DFT results

## MgCd3S3Se (#1), Cu at the Cd position (Cu_{Cd}) (next to 3 S and 1 Se), on 1 of 12 sublattice sites
PBEsol results
remark: doubtful: the moment doesn't fit the electron count, so bands are partly filled on this k-mesh
total magnetic moment per cell: 0.679 Bohr magnetons
largest local spin magnetic moment μ_spin: 0.221 Bohr magnetons

## zincblende magnesium selenide, Cr at the Mg position (Cr_{Mg}), 6.25% Cr doping
SCAN+rVV10 results
total magnetic moment per cell: 4.001 Bohr magnetons
largest local spin magnetic moment μ_spin: 3.757 Bohr magnetons

## AuPS2, neutral P vacancy in a sheet, 32-atom cell
LDA results
total magnetic moment per cell: 0.918 Bohr magnetons
largest local spin magnetic moment μ_spin: 0.161 Bohr magnetons

## FePt6Cu (Fm-3m), neutral Fe vacancy, 32-atom cell
TM results
remark: not the ground state; doubtful
total magnetic moment per cell: 11.46 Bohr magnetons

## wolframite-type nickel molybdate, Co at the Ni position (Co_{Ni}), on 1 of 4 sublattice sites
r2SCAN+rVV10 results
remark: not the ground state
total magnetic moment per cell: 9 Bohr magnetons
largest local spin magnetic moment μ_spin: 2.583 Bohr magnetons

## ReCl2Br2 (#71), neutral Br self-interstitial (Br_{i}), 30 atoms/cell
r2SCAN+D3(BJ) results
total magnetic moment per cell: 1 Bohr magnetons
largest local spin magnetic moment μ_spin: 1.183 Bohr magnetons

## BaCuP2O7 (P-1), neutral O vacancy (site 4 of 7), 44-atom cell
PBEsol results
total magnetic moment per cell: 4 Bohr magnetons
largest local spin magnetic moment μ_spin: 0.663 Bohr magnetons

## calcium orthostannate (Ca2SnO4) (#55), P at the O position (P_{O}) (4-fold site), on 1 of 16 sublattice sites
r2SCAN+rVV10 results
total magnetic moment per cell: 1 Bohr magnetons
largest local spin magnetic moment μ_spin: 0.520 Bohr magnetons

## bismuth orthosilicate (Bi4Si3O12) (#220), Zn at the Bi position (Zn_{Bi}), on 1 of 8 sublattice sites
PBEsol results
remark: doubtful: the moment doesn't fit the electron count, so bands are partly filled on this k-mesh
total magnetic moment per cell: 0.538 Bohr magnetons
largest local spin magnetic moment μ_spin: 0.026 Bohr magnetons

## VNbW2O10 (#99), neutral O monovacancy (v_{O}) (next to 1 Nb), 28 atoms/cell
r2SCAN results
remark: doubtful: the moment doesn't fit the electron count, so bands are partly filled on this k-mesh
total magnetic moment per cell: 1.87 Bohr magnetons
largest local spin magnetic moment μ_spin: 0.973 Bohr magnetons

## barium uranate (BaUO4) (#57), neutral interstitial F (F_{i}), 24 atoms/cell
PBEsol+U results
total magnetic moment per cell: 1 Bohr magnetons
largest local spin magnetic moment μ_spin: 0.590 Bohr magnetons

## Rb3NaBe2F8 (#164), Li at the Be position (Li_{Be}), 12.5% Li doping
PBEsol results
total magnetic moment per cell: 1 Bohr magnetons
largest local spin magnetic moment μ_spin: 0.336 Bohr magnetons